Fe₇Al₂ (P-3m1), pressurized to 3 GPa
functional: PBEsol
lowest optical phonon at the zone centre (negative if imaginary): 144.2 cm⁻¹

Ta2W3Mo2 (R-3m)
functional: EAM (force field)
lowest optical phonon at the zone centre (negative if imaginary): 120.6 cm⁻¹

Cd₅SnS₄Te₂ (P3m1), same cell size and shape as Cd₅ZnS₄Te₂
functional: PBEsol
lowest optical phonon at the zone centre (negative if imaginary): -35.98 cm⁻¹

Mg₂Cd₃S₃Se₂ (R3m), under biaxial strain of +1.5% in the (0001) plane
functional: PBEsol
lowest optical phonon at the zone centre (negative if imaginary): 27.72 cm⁻¹

Mo₅Al (Cmmm)
functional: PET-OMat-S (machine-learned potential)
lowest optical phonon at the zone centre (negative if imaginary): 108.2 cm⁻¹

Hf₂TiSe₆ (R-3)
functional: r2SCAN+D3(BJ)
lowest optical phonon at the zone centre (negative if imaginary): 57.51 cm⁻¹

K₂Li₂SeTe (P4mm), uniaxial strain ∥ [110]: +1.2%
functional: r2SCAN
lowest optical phonon at the zone centre (negative if imaginary): 79.66 cm⁻¹
mean electronic relative permittivity: 3.921
long-wavelength refractive index (mean over directions): 1.980

Ba2AlNbO6 (Fm-3m), +2% uniaxial strain along [111]
functional: r2SCAN
lowest optical phonon at the zone centre (negative if imaginary): 130.4 cm⁻¹
mean electronic relative permittivity: 4.529
long-wavelength refractive index (mean over directions): 2.128
birefringence (extraordinary less ordinary index): 0.009